Compound & System & Theory & Remark & Result \\
\hline
OH- and NH-terminated β-Si$_3$N$_4$(0001) (6.0 OH/nm², 6.0 NH/nm²) & reaction O-[C3H9Si]* + MoCl5 → O-MoCl4* + [C3H9Si]Cl at a full inhibitor layer of (dimethylamino)trimethylsilane (bound by SiMe3(NMe2) + H* → SiC3H9* + C2H7N; 2.0 per nm²), less one molecule per cell,, 1.50 nm² periodic slab, gas held at 10 Pa & transition-state theory on rev-vdW-DF2//r2SCAN+rVV10 & not checked against measurements; an unconfirmed saddle; the slab has a lower form; with estimated vibrations & log10 of the net rate per site in s⁻¹, ignoring competing reactions (250 °C) -18.5; log10 of the net rate per site in s⁻¹, ignoring competing reactions (400 °C) -14.5; log10 of the net rate per site in s⁻¹, ignoring competing reactions (550 °C) -11.9 \\
ligand detachment step on Al$_3$Ta(110) with Al termination (Ta(CH$_3$CH(CH$_2$)CH$_3$)F$_4$* → TaF$_4$* + CH$_3$CH(CH$_2$)CH$_3$*) & - & r2SCAN+rVV10//rev-vdW-DF2 & the same calculation in rev-vdW-DF2 missed its lab check; the barrier may be too low, as DFT didn't follow the whole path & activation barrier from the adsorbed reactant 0.67 eV \\
the gas-phase dissociation IrO2H2⁻ → IrO2H + H⁻ & - & ωB97M-V//ωB97X-D3(BJ) & not checked against measurements; a ground state's spin is unsure & dissociation energy at 0 K 2.99 eV \\
wz-ZnO:Na,Ga with 25% Na and 25% Ga as percentages of all cation sites & σ = 0, single SQS configuration, Zn$_{24}$Na$_{12}$Ga$_{12}$O$_{48}$ & hybrid DFT (HSE06) & not checked against measurements & electromechanical coupling kt² 9.7 % \\